{"formula": "m-HfO2", "case": "In_Hf", "xc": "DD-RSH-CAM", "remark": "a further charge may be stable; this method missed its lab check", "highest stable charge [e]": 2}
{"formula": "Zn4SeS3", "sg": "No. 215", "case": "N_i, ordered alloy", "xc": "r²SCAN with HSE06 band edges", "remark": "a lower state may be missing", "highest stable charge [e]": 1, "lowest stable charge [e]": -1}
{"formula": "AlInP2", "sg": "No. 115", "case": "Re_In", "xc": "r²SCAN with HSE06 band edges", "remark": "a charge may not be stable", "highest stable charge [e]": 2}
{"formula": "cubic Sc2O3", "sg": "No. 206", "case": "Rh_Sc, Wyckoff 8a site, 6-fold coordinated by O, mean neighbour distance 2.12 Å", "xc": "DD-RSH-CAM", "remark": "the carriers may be the host's own; a charge may not be stable; a further charge may be stable", "highest stable charge [e]": 4}
{"formula": "clausthalite (PbSe)", "case": "Ru_i", "xc": "DFT-HSE06", "remark": "a lower state may be missing; a charge may not be stable; this method missed its lab check", "highest stable charge [e]": 3}
{"formula": "CdMg3Te4", "sg": "No. 215", "case": "Er_Cd, ordered alloy", "xc": "DFT-HSE06", "remark": "this method missed its lab check", "highest stable charge [e]": 1, "lowest stable charge [e]": 0.00}
{"formula": "galena (PbS)", "sg": "No. 225", "case": "Ag_Pb", "xc": "DFT-HSE06", "remark": "this method missed its lab check", "highest stable charge [e]": 0.00, "lowest stable charge [e]": -1}
{"formula": "zinc-blende GaSb", "sg": "No. 216", "case": "Ag_i", "xc": "DFT-HSE06", "remark": "a lower state may be missing; this method missed its lab check", "highest stable charge [e]": 1, "lowest stable charge [e]": 0.00}
{"formula": "Aurivillius-phase SrBi2Ta2O9", "sg": "Cmc21", "case": "As on Ta's site", "xc": "r²SCAN with HSE06 band edges", "remark": "a further charge may be stable", "highest stable charge [e]": 1, "lowest stable charge [e]": -2}
{"formula": "zircon-type HfSiO4", "case": "As_O", "xc": "DD-RSH-CAM", "remark": "the carriers may be the host's own; a charge may not be stable; this method missed its lab check", "highest stable charge [e]": 7}
{"formula": "Al3GaP4", "sg": "No. 215", "case": "As_Al, ordered alloy", "xc": "DD-RSH-CAM", "highest stable charge [e]": 2, "lowest stable charge [e]": 0.00}
{"formula": "ZnMgO2", "sg": "No. 26", "case": "Al_Zn, ordered alloy", "xc": "DFT-HSE06", "remark": "a further charge may be stable; this method missed its lab check", "highest stable charge [e]": 1, "lowest stable charge [e]": 0.00}
{"formula": "Al3InP4", "sg": "No. 215", "case": "Ti_i, ordered alloy", "xc": "r²SCAN with HSE06 band edges", "remark": "a lower state may be missing; a charge may not be stable; a further charge may be stable", "highest stable charge [e]": 4, "lowest stable charge [e]": -1}
{"formula": "BiSbTe3", "sg": "P2/m", "case": "Ti on Sb's site, an ordered alloy", "xc": "DD-RSH-CAM", "remark": "a charge may not be stable; this method missed its lab check", "highest stable charge [e]": 0.00, "lowest stable charge [e]": -1}
{"formula": "AlGa7As8", "sg": "No. 216", "case": "Ta_i, ordered alloy", "xc": "r²SCAN with HSE06 band edges", "remark": "a lower state may be missing", "highest stable charge [e]": 2, "lowest stable charge [e]": 0.00}
{"formula": "Al2SbAs", "sg": "No. 115", "case": "Ti_i, ordered alloy", "xc": "r²SCAN+rVV10 with HSE06 band edges", "remark": "a lower state may be missing; a further charge may be stable", "highest stable charge [e]": 2, "lowest stable charge [e]": 0.00}
{"formula": "antimonselite (Sb2Se3)", "case": "I_Se, 4c Wyckoff site, 3 Sb neighbors, mean distance 2.76 Å", "xc": "DD-RSH-CAM", "remark": "a lower state may be missing; this method missed its lab check", "highest stable charge [e]": 1, "lowest stable charge [e]": -1}
{"formula": "rutile (TiO2)", "case": "Mo_i", "xc": "r²SCAN with HSE06 band edges", "remark": "a lower state may be missing; a further charge may be stable", "highest stable charge [e]": 6, "lowest stable charge [e]": 0.00}
{"formula": "tetragonal perovskite TiBaO3", "case": "Ge_Ti", "xc": "DFT-HSE06", "remark": "the perfect host is probably unstable at 0 K; a further charge may be stable", "highest stable charge [e]": 1, "lowest stable charge [e]": 0.00}
{"formula": "rhombohedral Bi2Se3", "sg": "R-3m", "case": "F on Se's site, on the 6c site with 3 Bi neighbours at a mean 2.85 Å", "xc": "r²SCAN+rVV10 with HSE06 band edges", "remark": "a further charge may be stable; this method missed its lab check", "highest stable charge [e]": 1, "lowest stable charge [e]": 0.00}
{"formula": "α-Sb2Te3", "case": "Mn_Sb", "xc": "DD-RSH-CAM", "remark": "a further charge may be stable; this method missed its lab check", "highest stable charge [e]": 0.00, "lowest stable charge [e]": -1}
{"formula": "cubic Y2O3", "sg": "Ia-3", "case": "interstitial Ni", "xc": "DFT-HSE06", "remark": "a lower state may be missing; a charge may not be stable; the carriers may be the host's own; this method missed its lab check", "highest stable charge [e]": 3, "lowest stable charge [e]": -2}
{"formula": "Al7BN8", "sg": "Cm", "case": "Ni on Al's site, an ordered alloy, on the 4b site with 4 N neighbours at a mean 1.90 Å", "xc": "DD-RSH-CAM", "remark": "a charge may not be stable; this method missed its lab check", "highest stable charge [e]": 3}
{"formula": "w-InN", "case": "K_i", "xc": "DD-RSH-CAM", "remark": "a lower state may be missing; this method missed its lab check", "highest stable charge [e]": 1, "lowest stable charge [e]": 0.00}